First-principles data

[HSE06] ZrNiGe (space group Pnma), (100) surface, 13.0 Å film: mean density of states in a window of roughly ±0.2 eV centred on E_F = 0.273 states/eV per atom
[r²SCAN] cubic AgAuSn(110) slab (space group F-43m, cubic), 11.3 Å film (remark: doubtful): mean density of states in a window of roughly ±0.2 eV centred on E_F = 0.449 states/eV per atom
[LDA] tetragonal TiRh2Al (space group I4/mmm, tetragonal): mean density of states in a window of roughly ±0.2 eV centred on E_F = 0.384 states/eV per atom, average Fermi velocity = 4.817 10⁵ m/s
[LDA] BaYPt2 (space group P4/mmm), (110) surface, 5.0 Å film (remark: doubtful): mean density of states in a window of roughly ±0.2 eV centred on E_F = 0.499 states/eV per atom
[HSE12+SOC] orthorhombic La3Al3Si(010) slab (space group Imm2, orthorhombic), 4.4 Å film: mean density of states in a window of roughly ±0.2 eV centred on E_F = 0.503 states/eV per atom
[mBEEF] hexagonal RhZn2Al6 (space group P-62m, hexagonal): mean density of states in a window of roughly ±0.2 eV centred on E_F = 0.336 states/eV per atom
[HSE06] orthorhombic Zr2O(010) slab (space group Pnnm, orthorhombic), 8.5 Å film: mean density of states in a window of roughly ±0.2 eV centred on E_F = 0.850 states/eV per atom
[HSE06] tetragonal Ti4N5(100) slab (space group I4/m, tetragonal), 6.6 Å film: mean density of states in a window of roughly ±0.2 eV centred on E_F = 0.165 states/eV per atom
[PBEsol] rhombohedral TiPd4Al3(11-20) slab (space group R-3m, rhombohedral), 8.7 Å film: mean density of states in a window of roughly ±0.2 eV centred on E_F = 0.590 states/eV per atom
[vdW-DF2] monoclinic MgHf5N6(010) slab (space group C2/m, monoclinic), 9.5 Å film: mean density of states in a window of roughly ±0.2 eV centred on E_F = 0.426 states/eV per atom
[PBEsol] V8N (space group P42/mnm), (100) surface, 8.6 Å film: mean density of states in a window of roughly ±0.2 eV centred on E_F = 1.097 states/eV per atom
[PBEsol] PdSe2, (11-20) film, about 8 Å thick: mean density of states in a window of roughly ±0.2 eV centred on E_F = 0.481 states/eV per atom